Computed values

PBEsol gives neutral V_Ge (next to 4 Si) in Ge3Si2C (space group #44) (supercell size: 30 atoms) an average outward displacement of the defect's nearest neighbors of -0.385 Å and a maximum atomic displacement in the host lattice of 0.554 Å. PBE+D3(BJ) gives ScVTe10 (space group #38) a volume of 30.9 Å^3/atom. PBE predicts that neutral V_Al (4-fold site) in ordered MgGa0.5Al1.5O4 (space group #12) (supercell size: 28 atoms) has an average outward displacement of the defect's nearest neighbors of 0.191 Å and a maximum atomic displacement in the host lattice of 0.264 Å. PBEsol gives the (11-20) facet of BaCa2S3 (space group #164) (4.1 Å thick film) a calculated lowest direct bandgap of 2.872 eV. EAM (force field) gives Fe3Co3NiPd2 (space group P31m) a Hill shear modulus of 47.66 GPa, an isotropic Young's modulus in the Voigt–Reuss–Hill (VRH) scheme of 129.6 GPa, a highest zone-center phonon frequency of the computed cell of 262.5 1/cm and a ΔE_mix vs. P3m1 FeCoPd and P3m1 FeCoNi of 6.513 meV/atom. PBEsol gives Zn4SO3 (space group #156) a volume of 13.4 Å^3/atom. PBE+D3(BJ) predicts that a two-dimensional (2D) nanosheet of In6Se5S (space group #8) (layer number N = 1) (remark: doubtful) has an electron affinity of 4.41 eV. PBEsol predicts that Cl_Se in umangite (Cu3Se2) (25% Cl substitution) has a lattice constant a of 6.347 Å, a cell parameter along the c axis of 4.232 Å, an average distance from the impurity site to the 6 nearest atoms of 2.553 Å and a per-atom volume change ΔV/V_0 of 0.954 %. HSEsol gives In_Ti in ordered Hf0.25Zr0.5Ti0.25O2 (space group #82) (sublattice concentration 1/4) a calculated largest E_g near the Fermi energy of 4.776 eV, a calculated energy gap between occupied and unoccupied states of 0.000 eV, a net μ_spin per cell of 0.989 μ_B and a largest on-site spin moment of 0.080 μ_B. PBEsol predicts that neutral Al_i in CdInAlO4 (space group #74) (supercell size: 28 atoms) has a maximum atomic displacement in the host lattice of 1.578 Å. SevenNet-l3i5 (machine-learned potential) gives the (0 0 1) facet of KO4Br (space group #88) (9.8 Å thick film) a specific surface energy of 0.12 J m-2. PBE predicts that the (1 0 0) facet of RuNiGe2 (space group #4) (9.5 Å thick film) has an electron work function of 4.39 eV. WC predicts that CsRbPdCl6 (space group #216) has a calculated band gap of 1.33 eV. WC predicts that neutral Pt_S in KPt2S3 (space group #166) (24-atom simulation cell, with respect to the elemental phases) (remark: doubtful: it includes the strain energy of another functional's geometry) has an E_f of 3.22 eV. r2SCAN predicts that TaNbVN3 (space group #38) has a N(E) within ~0.4 eV of E_F of 0.128 states/eV per atom. PBEsol gives Ta2NbP3 (space group #38) a N(E) within ~0.2 eV of E_F of 0.165 states/eV per atom. AM05 predicts that neutral V_O (site 4 of 4) in silicon(IV) oxide (SiO2) (space group #4) (36-site supercell, μ_O at the O-rich limit) (remark: doubtful: it includes the strain energy of another functional's geometry) has an E_f of 4.80 eV. PW91 gives neutral V_Ta (site 1 of 2) in ordered K0.5Li0.5TaO3 (space group #146) (30-atom simulation cell, with respect to the elemental phases) (remark: doubtful: it includes the strain energy of another functional's geometry) an E_f of 15.96 eV. PBE gives W3SiGe5 (space group #42) a volume of 15.1 Å^3/atom. PBEsol gives the (1 1 0) facet of HfZrZn (space group #107) (11.4 Å thick film) a mean nearest-neighbour (NN) spacing of 2.819 Å, a height difference between the highest and lowest nuclei in the film of 9.412 Å and a smallest interatomic separation of 2.755 Å. PBE predicts that Hg_Al in ordered InGa0.5Al0.5O3 (space group #146) (sublattice concentration 1/4) has a lattice constant a of 5.337 Å, a cell parameter along the c axis of 14.12 Å, an average distance from the impurity site to the 6 nearest atoms of 2.286 Å and a per-atom volume change ΔV/V_0 of 3.575 %. PBEsol gives YLuSi2O7 (space group #5) a CBM effective mass of 0.48 m₀. LDA predicts that the (11-20) facet of VSiC2 (space group #156) (6.2 Å thick film) (remark: doubtful: it includes the strain energy of another functional's geometry) has a specific surface energy of 2.63 J m-2. PET-OMat-S (machine-learned potential) predicts that the (1 0 0) facet of titanium monoaluminide (TiAl) (space group #129) (5.6 Å thick film) has a specific surface energy of 1.42 J m-2. r2SCAN gives the (100) surface of Pd2InAs (space group Pmn21) (5.3 Å film) an electron work function of 4.48 eV. PBE predicts that the (10-10) facet of YAl2N3 (space group #164) (13.4 Å thick film) has a mean nearest-neighbour (NN) spacing of 1.952 Å, a height difference between the highest and lowest nuclei in the film of 12.63 Å and a smallest interatomic separation of 1.795 Å. r2SCAN predicts that the (0 1 0) facet of W2MoGe2Si4 (space group #12) (6.9 Å thick film) has a mean nearest-neighbour (NN) spacing of 2.537 Å, a height difference between the highest and lowest nuclei in the film of 4.870 Å and a smallest interatomic separation of 2.497 Å. PBE predicts that a sheet of RuPd4AlI2 (space group I4/mmm) (1 layer) has an electron work function of 4.61 eV. PBEsol gives the (1 0 0) facet of Mg2Hg (space group #62) (9.2 Å thick film) a calculated band gap of 0.00 eV. As measured, bulk Mg2Hg (phase not stated) has a band gap of 0 eV (a metal, no gap). SCAN gives TiPtSe2Te2 (space group P3m1) a N(E) within ~0.4 eV of E_F of 0.348 states/eV per atom. PBEsol gives the (1 0 1) facet of rutile germanium(IV) oxide (9.7 Å thick film) an ionization energy of 7.37 eV. PET-OMAD-S (machine-learned potential) predicts that In2GaAlSb4 (space group P-42m) has an enthalpy of formation of -0.09 eV per atom.